First-principles data

hydroxylated monoclinic HfO2(001), with 7.6 bridging OH per nm², then modified (added HF: 0.9 per nm²), recoil ejection of F from the surface, outward normal impulse on the fluorine atom, bound to 1 surface hafnium atom and recessed 0.08 Å from the highest atom, 1.06 nm² simulation cell at 0 K by r²SCAN molecular dynamics (remark: not checked against measurements; the fragment may still share charge with the slab where its flight was stopped) => recoil energy threshold 8.28 eV, minimum recoil energy for ejection over the removal energy at frozen geometry 1.15